Computed values

Formula & Symmetry & Method & one-shot GW band gap adopted for the impact-ionization rate calculation [eV] & G0W0 onset of fast hole-initiated impact ionisation [eV] & one-shot GW lifetime of electrons 15 eV above the bottom of the conduction band [fs] & experiment \\
\hline
2H-MoSe2 & P63/mmc & G0W0@r2SCAN & 1.27 & 3.8 & 0.51 & band gap = 1.1 eV (2H, indirect) \\
NaCs2SbCl6 double perovskite & - & G0W0@r2SCAN & 5.16 & 8.5 & 1.47 & - \\
zircon-type TiSiO4 & - & G0W0@r2SCAN & 4.75 & 6.8 & 0.97 & - \\
SnGe2O6 & P4_2/mnm, #136 & G0W0@r2SCAN & 3.89 & 9.0 & 7.20 & - \\